Calculated properties

1. O₈RuTi₃ [#71]: HSE06 hybrid DFT electron mass in the lightest direction 0.62 m_e, electron mass in the heaviest direction 2.1 m_e, electron density of states mass 1.1 m_e, effective density of conduction states at 300 K 2.9e+19 per cm³, hole mass 1.4 m_e, hole mass in the lightest direction 0.85 m_e
2. ZnWN2 [P63mc]: HSE06+SOC electron mass in the lightest direction 0.25 m_e, electron mass in the heaviest direction 0.58 m_e, electron density of states mass 0.93 m_e, effective density of conduction states at 300 K 2.3e+19 per cm³, hole mass 0.48 m_e, hole mass in the lightest direction 0.42 m_e
3. Nb3VS6 [P6322]: HSE06 hybrid DFT electron mass in the lightest direction 1.7 m_e, electron mass in the heaviest direction 3.2 m_e, electron density of states mass 4.4 m_e, effective density of conduction states at 300 K 2.3e+20 per cm³, hole mass 0.14 m_e, hole mass in the lightest direction 0.10 m_e
4. MoO₅P [#85]: HSE06 hybrid DFT electron mass in the lightest direction 1.7 m_e, electron mass in the heaviest direction 2.5 m_e, electron density of states mass 3.3 m_e, effective density of conduction states at 300 K 1.5e+20 per cm³, hole mass 6.2 m_e, hole mass in the lightest direction 5.3 m_e
5. PdSe [P42/m]: HSE06+SOC electron mass in the lightest direction 0.32 m_e, electron mass in the heaviest direction 0.57 m_e, electron density of states mass 0.38 m_e, effective density of conduction states at 300 K 5.9e+18 per cm³, hole mass 1.1 m_e, hole mass in the lightest direction 1.0 m_e
6. CrV2S4 [C2/m]: HSE06 hybrid DFT electron mass in the lightest direction 0.90 m_e, electron mass in the heaviest direction 1.6 m_e, electron density of states mass 1.2 m_e, effective density of conduction states at 300 K 3.5e+19 per cm³, hole mass 0.84 m_e, hole mass in the lightest direction 0.54 m_e
7. CoPV [#62]: HSE06 hybrid DFT electron mass in the lightest direction 0.83 m_e, electron mass in the heaviest direction 2.3 m_e, electron density of states mass 2.0 m_e, effective density of conduction states at 300 K 7.3e+19 per cm³, hole mass 1.6 m_e, hole mass in the lightest direction 0.97 m_e
8. GaSb₃SnZn [#44]: HSE06+SOC electron mass in the lightest direction 0.038 m_e, electron mass in the heaviest direction 0.064 m_e, electron density of states mass 0.036 m_e, effective density of conduction states at 300 K 1.7e+17 per cm³, hole mass 0.17 m_e, hole mass in the lightest direction 0.10 m_e
9. NiV2S4 [C2/m]: HSE06 hybrid DFT electron mass in the lightest direction 1.0 m_e, electron mass in the heaviest direction 5.0 m_e, electron density of states mass 3.2 m_e, effective density of conduction states at 300 K 1.5e+20 per cm³, hole mass 1.0 m_e, hole mass in the lightest direction 0.77 m_e
10. K2ScUTe4 [P2/m]: HSE06 hybrid DFT electron mass in the lightest direction 0.32 m_e, electron mass in the heaviest direction 1.3 m_e, electron density of states mass 1.1 m_e, effective density of conduction states at 300 K 2.7e+19 per cm³, hole mass 2.2 m_e, hole mass in the lightest direction 0.75 m_e
11. AgIn₃Sb₂Te₂ [#115]: HSE06+SOC electron mass in the lightest direction 0.039 m_e, electron mass in the heaviest direction 0.042 m_e, electron density of states mass 0.033 m_e, effective density of conduction states at 300 K 1.5e+17 per cm³, hole mass 0.41 m_e, hole mass in the lightest direction 0.40 m_e
12. CdHgSeTe [#160]: HSE06+SOC electron mass in the lightest direction 0.036 m_e, electron mass in the heaviest direction 0.068 m_e, electron density of states mass 0.036 m_e, effective density of conduction states at 300 K 1.7e+17 per cm³, hole mass 0.16 m_e, hole mass in the lightest direction 0.11 m_e
13. As₂GeTe₄ [#166]: HSE06+SOC electron mass in the lightest direction 0.11 m_e, electron mass in the heaviest direction 0.71 m_e, electron density of states mass 0.23 m_e, effective density of conduction states at 300 K 2.8e+18 per cm³, hole mass 0.15 m_e, hole mass in the lightest direction 0.14 m_e
14. AlCa₂MnO₅ [#46]: HSE06 hybrid DFT electron mass in the lightest direction 0.24 m_e, electron density of states mass 0.85 m_e, effective density of conduction states at 300 K 2e+19 per cm³, hole mass 1.2 m_e, hole mass in the lightest direction 0.51 m_e, hole mass in the heaviest direction 3.4 m_e
15. AgCd2GaO4 [I-42m]: HSE06+SOC electron mass in the lightest direction 0.21 m_e, electron mass in the heaviest direction 0.23 m_e, electron density of states mass 0.22 m_e, effective density of conduction states at 300 K 2.5e+18 per cm³, hole mass 3.0 m_e, hole mass in the lightest direction 2.1 m_e
16. GeSb₂Se₄ [#160]: HSE06+SOC electron mass in the lightest direction 0.12 m_e, electron mass in the heaviest direction 0.33 m_e, electron density of states mass 0.29 m_e, effective density of conduction states at 300 K 3.9e+18 per cm³, hole mass 0.16 m_e, hole mass in the lightest direction 0.14 m_e
17. IrO₁₆Ru₇ [#71]: HSE06 hybrid DFT electron mass in the lightest direction 0.36 m_e, electron density of states mass 1.3 m_e, effective density of conduction states at 300 K 3.5e+19 per cm³, hole mass 0.82 m_e, hole mass in the lightest direction 0.51 m_e, hole mass in the heaviest direction 1.5 m_e
18. tetragonal OPt: HSE06+SOC electron mass in the lightest direction 0.86 m_e, electron mass in the heaviest direction 1.2 m_e, electron density of states mass 3.1 m_e, effective density of conduction states at 300 K 1.4e+20 per cm³, hole mass 0.39 m_e, hole mass in the lightest direction 0.28 m_e
19. BiSb3Te6 [Cm]: HSE06+SOC electron mass in the lightest direction 0.086 m_e, electron mass in the heaviest direction 0.82 m_e, electron density of states mass 0.21 m_e, effective density of conduction states at 300 K 2.4e+18 per cm³, hole mass 0.14 m_e, hole mass in the lightest direction 0.11 m_e
20. rhombohedral Bi2Se3 [R-3m]: HSE06+SOC electron mass in the lightest direction 0.069 m_e, electron mass in the heaviest direction 0.27 m_e, electron density of states mass 0.083 m_e, effective density of conduction states at 300 K 6e+17 per cm³, hole mass 0.18 m_e, hole mass in the lightest direction 0.15 m_e; vs experimental value: electron mass 0.155 m_e, hole mass 0.125 m_e
21. Bi₅Ir₂O₁₂ [#12]: HSE06 hybrid DFT electron mass in the lightest direction 0.49 m_e, electron mass in the heaviest direction 7.5 m_e, electron density of states mass 2.9 m_e, effective density of conduction states at 300 K 1.2e+20 per cm³, hole mass 0.77 m_e, hole mass in the lightest direction 0.42 m_e
22. NiS₄Ti₂ [#12]: HSE06 hybrid DFT electron mass in the lightest direction 0.62 m_e, electron mass in the heaviest direction 2.9 m_e, electron density of states mass 1.2 m_e, effective density of conduction states at 300 K 3.4e+19 per cm³, hole mass 0.94 m_e, hole mass in the lightest direction 0.73 m_e
23. IrMgO₆Sr₃ [#167]: HSE06 hybrid DFT electron mass in the lightest direction 8.1 m_e, electron mass in the heaviest direction 8.6 m_e, electron density of states mass 5.9 m_e, effective density of conduction states at 300 K 3.6e+20 per cm³, hole mass 2.3 m_e, hole mass in the lightest direction 1.3 m_e
24. NiO₄V [#12]: HSE06 hybrid DFT electron mass in the lightest direction 0.28 m_e, electron mass in the heaviest direction 5.6 m_e, electron density of states mass 0.82 m_e, effective density of conduction states at 300 K 1.9e+19 per cm³, hole mass 4.0 m_e, hole mass in the lightest direction 2.8 m_e
25. IrO₆Sr₂Y [#14]: HSE06 hybrid DFT electron mass in the lightest direction 0.80 m_e, electron mass in the heaviest direction 1.7 m_e, electron density of states mass 0.65 m_e, effective density of conduction states at 300 K 1.3e+19 per cm³, hole mass 3.8 m_e, hole mass in the lightest direction 2.9 m_e
26. Cu₂HgS₂SnTe₂ [#5]: HSE06+SOC electron mass in the lightest direction 0.089 m_e, electron mass in the heaviest direction 0.11 m_e, electron density of states mass 0.087 m_e, effective density of conduction states at 300 K 6.4e+17 per cm³, hole mass 0.63 m_e, hole mass in the lightest direction 0.46 m_e
27. Ag₂HgS₂Se₂Sn [#42]: HSE06+SOC electron mass in the lightest direction 0.10 m_e, electron mass in the heaviest direction 0.11 m_e, electron density of states mass 0.097 m_e, effective density of conduction states at 300 K 7.6e+17 per cm³, hole mass 0.50 m_e, hole mass in the lightest direction 0.21 m_e
28. Hg₃S₂Se [#9]: HSE06+SOC electron mass in the lightest direction 0.028 m_e, electron mass in the heaviest direction 0.031 m_e, electron density of states mass 0.024 m_e, effective density of conduction states at 300 K 9.1e+16 per cm³, hole mass 0.76 m_e, hole mass in the lightest direction 0.62 m_e
29. Nb₉O₂₅W [#5]: HSE06 hybrid DFT electron mass in the lightest direction 0.44 m_e, electron mass in the heaviest direction 1.4 m_e, electron density of states mass 0.59 m_e, effective density of conduction states at 300 K 1.1e+19 per cm³, hole mass 13 m_e, hole mass in the lightest direction 6.1 m_e
30. Cu2ZnSnTe3Se [Cm]: HSE06+SOC electron mass in the lightest direction 0.18 m_e, electron mass in the heaviest direction 0.28 m_e, electron density of states mass 0.21 m_e, effective density of conduction states at 300 K 2.4e+18 per cm³, hole mass 0.37 m_e, hole mass in the lightest direction 0.20 m_e
31. CuPSr [#194]: HSE06+SOC electron mass in the lightest direction 0.45 m_e, electron mass in the heaviest direction 1.8 m_e, electron density of states mass 1.5 m_e, effective density of conduction states at 300 K 4.8e+19 per cm³, hole mass 0.26 m_e, hole mass in the lightest direction 0.19 m_e
32. Ca3RuO6 [P21/c]: HSE06 hybrid DFT electron mass in the lightest direction 1.4 m_e, electron mass in the heaviest direction 7.4 m_e, electron density of states mass 1.3 m_e, effective density of conduction states at 300 K 3.8e+19 per cm³, hole mass 4.0 m_e, hole mass in the lightest direction 2.0 m_e